* cyclo[C(C(CH3)2)CHCHC(CH3)CHCH](ads) + O(ads) → cyclo[C(C(CH2)(CH3))CHCHC(CH3)CHCH](ads) + OH(ads) on Ru(0001): harmonic transition-state theory on optB88-vdW//rev-vdW-DF2 (remark: the same calculation in rev-vdW-DF2 missed its lab check on barriers) log10 of the forward rate constant in s⁻¹ (200 °C, per site at unit coverages) -2.8, log10 of the forward rate constant in s⁻¹ (300 °C, per site at unit coverages) -0.1, log10 of the forward rate constant in s⁻¹ (400 °C, per site at unit coverages) 1.8, log10 of the backward rate constant in s⁻¹ (300 °C, per site at unit coverages) 2.4
* OSiO* → SiO* + O* on the Al-terminated θ-CuAl2(001) surface: harmonic transition-state theory on RPBE//rev-vdW-DF2 (remark: the surface itself rearranges) log10 of the forward rate constant in s⁻¹ (200 °C) 6.9, log10 of the forward rate constant in s⁻¹ (300 °C) 8.0, log10 of the forward rate constant in s⁻¹ (400 °C) 8.8
* the reaction CH2CHCH* → CHCHCH* + H* on Al/Rh-terminated RhAl(110): harmonic transition-state theory on r²SCAN+rVV10//rev-vdW-DF2 (remark: the same calculation in rev-vdW-DF2 missed its lab check on barriers) log10 of the forward rate constant in s⁻¹ (200 °C) 8.1, log10 of the forward rate constant in s⁻¹ (300 °C) 9.0, log10 of the forward rate constant in s⁻¹ (400 °C) 9.6, log10 of the backward rate constant in s⁻¹ (300 °C, per site at unit coverages) 8.3
* reaction Rh(cod)(Cp)* → Rh(cod)* + (Cp)* on Rh(211), cod: 1,5-cyclooctadiene: harmonic transition-state theory on rev-vdW-DF2 (remark: this method missed its lab check on barriers) log10 of the forward rate constant in s⁻¹ (200 °C) 10.9, log10 of the forward rate constant in s⁻¹ (300 °C) 11.3, log10 of the forward rate constant in s⁻¹ (400 °C) 11.6, log10 of the backward rate constant in s⁻¹ (300 °C, per site at unit coverages) -3.4, log10 of the reaction probability per collision from the gas (300 °C) 0.0
* CH3CH2CH2CH3* → CH3CH2CH2CH2* + H* on Mo(110): harmonic transition-state theory on RPBE//rev-vdW-DF2 (remark: the reactant is unbound in this method, so this means little) log10 of the forward rate constant in s⁻¹ (200 °C) 4.1, log10 of the forward rate constant in s⁻¹ (300 °C) 5.5, log10 of the forward rate constant in s⁻¹ (400 °C) 6.5
* the reaction Co(CO)3(NO)* → Co(CO)2(NO)* + CO* on Si-terminated CoSi2(111) precovered with 16.1 Si per nm², 1.12 nm² cell: harmonic transition-state theory on r²SCAN+rVV10//rev-vdW-DF2 (remark: the same calculation in rev-vdW-DF2 missed its lab check on clean surfaces' barriers) log10 of the forward rate constant in s⁻¹ (200 °C) 0.2, log10 of the forward rate constant in s⁻¹ (300 °C) 2.5, log10 of the forward rate constant in s⁻¹ (400 °C) 4.1, log10 of the backward rate constant in s⁻¹ (300 °C, per site at unit coverages) 7.0, log10 of the reaction probability per collision from the gas (300 °C) -6.7
* elementary step H2* → 2H* on Ir(111) with an I precoverage of 6.8 × 10¹⁴ atoms/cm², surface cell area 1.03 nm²: harmonic transition-state theory on optB88-vdW//rev-vdW-DF2 (remark: the same calculation in rev-vdW-DF2 missed its lab check on clean surfaces' barriers; an adsorbed state may be short-lived; getting through the layer probably has a higher barrier; no saddle was found on the path) log10 of the forward rate constant in s⁻¹ (200 °C) 7.3, log10 of the forward rate constant in s⁻¹ (300 °C) 7.9, log10 of the forward rate constant in s⁻¹ (400 °C) 8.3
* dissociation of adsorbed cyclo[CH2CH2CHCHCH] into adsorbed CpH and H on the Ni/Si-terminated NiSi(111) surface: harmonic transition-state theory on rev-vdW-DF2 (remark: this method missed its lab check on barriers) log10 of the forward rate constant in s⁻¹ (200 °C) 0.4, log10 of the forward rate constant in s⁻¹ (300 °C) 2.6, log10 of the forward rate constant in s⁻¹ (400 °C) 4.1, log10 of the backward rate constant in s⁻¹ (300 °C, per site at unit coverages) 4.8